crystal, case, theory, remark, result
α-GaN, "vacancy–oxygen complex (V(N)–O(N)), charge +1, spin 1/2, about Cs symmetry, nucleus: N with 4 Ga at 1.94 to 1.97 Å, 1.96 Å from the atom with the most spin, mean of 2 alike", PBEsol on HSE06 geometries, -, isotropic ¹⁴N hyperfine coupling a 8.34 MHz; axial ¹⁴N hyperfine coupling b (A∥ = a + 2b) 1.09 MHz; quadrupole coupling eQVzz/h of ¹⁴N 0.67 MHz; net spin on the atom (in its Voronoi cell) 0.023 electrons
a-InGaO (In:Ga = 1:5), "Ga atom (bonded to 5 O and 1 H; to 6 O without the defect; 2.13 Å from the defect) at an O vacancy holding one H (charge +1; as H on metal; the missing O was bonded to 3 Ga; nearest metals Ga at 2.0 Å, Ga at 2.1 Å, Ga at 2.2 Å, In at 3.5 Å and In at 3.7 Å)", HSE06 on r2SCAN geometries, "such values missed their lab check; a learned potential made the glass; the sign means little, as η is near 1", quadrupole coupling C_Q of ⁷¹Ga -12.8 MHz